Formula & System & Theory & Remark & A_iso(¹⁷O) [MHz] & ¹⁷O hyperfine principal value (smallest in magnitude) [MHz] & ¹⁷O hyperfine principal value (intermediate in magnitude) [MHz] & Largest-magnitude ¹⁷O A-tensor principal component [MHz] \\
\hline
In-Zn-O in the amorphous phase (In:Zn at. ratio 2:1) & O atom (neighbours In at 2.12 Å (which has 5 O), In at 2.13 Å (3 O), Zn at 2.19 Å (5 O), In at 2.23 Å (6 O); 2.92 Å from the defect) at an O vacancy with one H 2.7 Å away (charge 0; as H on metal; the missing O was bonded to 3 In; the metals nearest to the vacant site are In at 1.7 Å, Zn at 2.4 Å, In at 2.5 Å, Zn at 2.5 Å and Zn at 3.2 Å) & HSE06 on r2SCAN geometries & not checked against measurements; a learned potential made the glass; the structure isn't a minimum in HSE06; it may ionize in a larger cell; this form is never the stable one in HSE06 & -23.0 & -15.9 & -16.0 & -37.1 \\
Ga2O3 with an amorphous structure & O atom (neighbours Ga at 1.88 Å (which has 4 O), Ga at 1.89 Å (4 O), Ga at 2.09 Å (4 O); 2.35 Å from the defect) at an O vacancy with one H 2.5 Å away (charge 0; as H on metal; the missing O was bonded to 3 Ga; the metals nearest to the vacant site are Ga at 1.8 Å, Ga at 1.8 Å, Ga at 2.5 Å, Ga at 3.1 Å and Ga at 3.4 Å) & r2SCAN & not checked against measurements; a learned potential made the glass; this form is never the stable one in HSE06 & -84.0 & -74.0 & -74.0 & -103 \\